Calculated properties

Compound & Symmetry & System & Method & Remark & Result \\
\hline
In3GaP2Sb2 & R3m & +3.6% biaxial strain in the (0001) plane, other dimensions held & r²SCAN & - & mean distance to the nearest neighbour 2.624 Å; shortest distance from In to its first shell of neighbours 2.591 Å; longest distance from In to its first shell of neighbours 2.866 Å \\
HgCdSSe & P63mc & on the lattice of HgZnSSe & HSE06 & - & mean distance to the nearest neighbour 2.486 Å; mean distance from the Cd site to its 4 nearest neighbours 2.521 Å \\
Al1 Co2 Ni1 & #123 & uniaxial ε_[110] = -3%, ε⊥ = 0 & r²SCAN & - & mean distance to the nearest neighbour 2.352 Å; shortest distance from Al to its first shell of neighbours 2.352 Å; longest distance from Al to its first shell of neighbours 2.553 Å \\
Ag5 Ti1 & #123 & in the unit cell of ZrAg5 & r²SCAN & - & mean distance to the nearest neighbour 2.929 Å; mean distance from the Ti site to its 12 nearest neighbours 2.939 Å \\
alpha-Sn & - & +2.4% biaxial (001) strain at constant perpendicular cell length & r²SCAN & - & mean distance to the nearest neighbour 2.890 Å; shortest distance from Sn to its first shell of neighbours 2.890 Å; longest distance from Sn to its first shell of neighbours 2.890 Å \\
Os1 S1 Sb1 & #14 & in the unit cell of FeSbS & r²SCAN & - & mean distance to the nearest neighbour 2.330 Å; mean distance from the Os site to its 3 nearest neighbours 2.277 Å \\
Nb1 Sc1 W4 & #216 & in the unit cell of ScZrW4 & r²SCAN & - & mean distance to the nearest neighbour 2.845 Å; mean distance from the Nb site to its 16 nearest neighbours 3.192 Å \\
TiCuGe & P4/nmm & on the lattice of ZrCuGe & r²SCAN & - & mean distance to the nearest neighbour 2.597 Å; mean distance from the Ti site to its 9 nearest neighbours 2.868 Å \\
Mo1 Na2 O2 Se2 & #15 & in the unit cell of Na2MoO2S2 & PBEsol & - & mean distance to the nearest neighbour 2.086 Å; mean distance from the Se site to its first shell of neighbours 2.339 Å \\
Al1 Mg1 Pt2 & #139 & in the unit cell of MgPt2In & r²SCAN & - & mean distance to the nearest neighbour 2.815 Å; mean distance from the Al site to its 12 nearest neighbours 2.863 Å \\
Ni3B & R-3c & on the lattice of Ni3C & r²SCAN & - & mean distance to the nearest neighbour 1.899 Å; mean distance from the B site to its 6 nearest neighbours 1.899 Å \\
Ca1 Hf2 N4 Sr1 & #99 & +1.6% biaxial (001) strain at constant perpendicular cell length & r²SCAN & - & mean distance to the nearest neighbour 2.144 Å; shortest distance from Hf to its first shell of neighbours 1.992 Å; longest distance from Hf to its first shell of neighbours 2.171 Å \\
Na2 Rb2 Se1 Te1 & #99 & in the unit cell of Cs2Na2SeTe & r²SCAN & - & mean distance to the nearest neighbour 3.290 Å; mean distance from the Rb site to its 9 nearest neighbours 3.843 Å \\
ordered Mg0.25Cd0.75Se & #111 & in the unit cell of MnCd3Se4 & PBEsol & - & mean distance to the nearest neighbour 2.574 Å; mean distance from the Mg site to its 4 nearest neighbours 2.551 Å \\
MoAu8 & I4/mmm & - & r²SCAN & doubtful: two programs disagree under PBEsol & mean distance to the nearest neighbour 2.879 Å; lattice constant c 4.188 Å \\
Pb3Hf2SnO9 & P3m1 & on the lattice of Pb3Hf2TiO9 & HSE06 & - & mean distance to the nearest neighbour 2.097 Å; mean distance from the Sn site to its 6 nearest neighbours 2.038 Å \\
As5 B1 Ga4 & #160 & uniaxial ε_[11-20] = +1%, ε⊥ = 0 & r²SCAN & - & mean distance to the nearest neighbour 2.337 Å; shortest distance from Ga to its first shell of neighbours 2.414 Å; longest distance from Ga to its first shell of neighbours 2.455 Å \\
GaAs & P42/mnm & +3.6% biaxial strain in the (001) plane, other dimensions held & HSE06 & - & mean distance to the nearest neighbour 2.494 Å; shortest distance from Ga to its first shell of neighbours 2.494 Å; longest distance from Ga to its first shell of neighbours 2.553 Å \\
D022 VAl3 & I4/mmm & +6.75% shear strain between [100] and [001] & r²SCAN & - & mean distance to the nearest neighbour 2.636 Å; shortest distance from V to its first shell of neighbours 2.648 Å; longest distance from V to its first shell of neighbours 2.889 Å \\
Cu1 Hf1 Zr2 & #123 & +1.6% biaxial (001) strain at constant perpendicular cell length & r²SCAN & - & mean distance to the nearest neighbour 2.955 Å; shortest distance from Cu to its first shell of neighbours 2.883 Å; longest distance from Cu to its first shell of neighbours 3.222 Å \\
Ga2 Mg1 N4 Si1 & #121 & +3% biaxial (001) strain at constant perpendicular cell length & r²SCAN & - & mean distance to the nearest neighbour 1.875 Å; shortest distance from Si to its first shell of neighbours 1.776 Å; longest distance from Si to its first shell of neighbours 1.776 Å \\
Cd2 S3 Te1 Zn2 & #156 & in the unit cell of Mg2Zn2S3Te & r²SCAN & - & mean distance to the nearest neighbour 2.418 Å; mean distance from the Cd site to its 4 nearest neighbours 2.567 Å \\
Ag1 Au2 Sn2 & #164 & in the unit cell of Pd2AgSn2 & r²SCAN & - & mean distance to the nearest neighbour 2.718 Å; mean distance from the Au site to its 8 nearest neighbours 2.764 Å \\
Ga1 Li1 O6 Si2 & #21 & in the unit cell of LiAlSi2O6 & HSE06 & - & mean distance to the nearest neighbour 1.655 Å; mean distance from the Ga site to its 4 nearest neighbours 1.811 Å \\
Ba2 La4 O7 S1 & #160 & +4.5% biaxial (0001) strain at constant perpendicular cell length & HSE06 & - & mean distance to the nearest neighbour 2.484 Å; shortest distance from La to its first shell of neighbours 2.397 Å; longest distance from La to its first shell of neighbours 2.745 Å \\
Cd1 Mg1 O6 Pt2 & #146 & in the unit cell of MgZnPt2O6 & r²SCAN & - & mean distance to the nearest neighbour 1.999 Å; mean distance from the Cd site to its 6 nearest neighbours 2.251 Å \\
ordered Ge0.125Si0.875 & #160 & in the unit cell of SnSi7 & PBEsol & - & mean distance to the nearest neighbour 2.404 Å; mean distance from the Ge site to its 4 nearest neighbours 2.430 Å \\
S4 Se2 Ti2 Zr1 & #156 & +1% biaxial (0001) strain at constant perpendicular cell length & r2SCAN+D3(BJ) & - & mean distance to the nearest neighbour 2.505 Å; shortest distance from S to its first shell of neighbours 2.432 Å; longest distance from S to its first shell of neighbours 2.529 Å \\
Cd1 Mg5 S2 Se2 Te2 & #1 & in the unit cell of Mg5ZnS2Se2Te2 & HSE06 & - & mean distance to the nearest neighbour 2.510 Å; mean distance from the Cd site to its 4 nearest neighbours 2.634 Å \\
Al4 Co1 & #139 & applied [110]–[001] shear of +1.12% & r²SCAN & - & mean distance to the nearest neighbour 2.569 Å; shortest distance from Al to its first shell of neighbours 2.445 Å; longest distance from Al to its first shell of neighbours 2.977 Å \\
Hg1 Mg1 Te4 Zn2 & #156 & -3% biaxial (0001) strain at constant perpendicular cell length & HSE06 & - & mean distance to the nearest neighbour 2.659 Å; shortest distance from Te to its first shell of neighbours 2.624 Å; longest distance from Te to its first shell of neighbours 2.766 Å \\
zincite (ZnO) & - & +2.4% biaxial (10-10) strain at constant perpendicular cell length & HSE06 & - & mean distance to the nearest neighbour 2.005 Å; shortest distance from Zn to its first shell of neighbours 2.005 Å; longest distance from Zn to its first shell of neighbours 2.021 Å \\